First-principles data

formula  space group  case  theory  remark  result  lab value
Mg2Cd2HgTe5  Imm2  -1.6% biaxial strain in the (100) plane  ωB97X  doubtful: the k-mesh, or the interpolation on it, may be too coarse  calculated direct gap Eg,dir 6.081 eV  -
NaAgYInI6  No. 146  biaxially strained by +2% in the (0001) plane, cell otherwise fixed  HSE06 hybrid DFT  -  calculated direct gap Eg,dir 3.442 eV; ΔE vs. the undeformed cell 3.365 meV per atom; half-trace of the in-plane stress tensor (compression negative) 0.638 GPa  -
LiCa2PSe  No. 123  biaxially strained by -1.5% in the (001) plane  evGW0@r2SCAN  -  calculated direct gap Eg,dir 2.804 eV  -
C40 CrSi2  P6222  -  HSE06 hybrid DFT  -  calculated direct gap Eg,dir 1.464 eV  smallest direct gap = 0.67 eV (optical absorption)